Computed values

| Crystal | Symmetry | System | Functional | Atomic volume [Å³ per atom] |
|---|---|---|---|---|
| MgGeSe$_3$ | R$\bar{3}$, rhombohedral | - | r2SCAN | 22.5 |
| YAgSe$_2$ | P3m1, trigonal | - | PET-MAD-S 1.6+D3(BJ) (machine-learned potential) | 25.9 |
| AuAgCu$_2$ | I4/mmm, tetragonal | - | r2SCAN | 14.4 |
| MgTiPtPd | F-43m | - | r2SCAN+SOC | 15.5 |
| AlB$_2$N$_3$ | I$\bar{4}$m2, tetragonal | +2.25% biaxial strain in the (110) plane | LAK | 7.6 |
| KTlSe$_2$ | I4/mcm, tetragonal | - | LDA | 27.0 |
| TiNb$_2$CN$_2$ | I4mm, tetragonal | - | TM | 10.5 |
| Pt$_2$CuIn | Fm$\bar{3}$m, cubic | - | r2SCAN | 15.5 |